Calculated properties

- Nb6C3N (space group R3, #146), V_Nb⁰ center (site 1 of 2), 40 atoms per supercell: DFT (r2SCAN) density of states within about 0.4 eV of the Fermi level 0.431 states/eV per atom
- Nb5Pd4Au (space group P4/mmm), (101) surface, 11.1 Å film: GAM density of states within about 0.2 eV of the Fermi level 0.987 states/eV per atom
- MgLa2Cu3Zn4 (space group P-4m2, #115), La_Mg⁰ center, 40 atoms per supercell: DFT (r2SCAN) mean outward shift of the defect site's first shell of neighbours 0.179 Å, largest shift of a host atom 0.253 Å
- NbSnS2Se2 (space group P-3m1), neutral Se vacancy, 24-atom cell: PBEsol+DMFT largest lasting moment of a d shell in the paramagnet 0.110 μB, largest instantaneous moment of a d shell 1.680 μB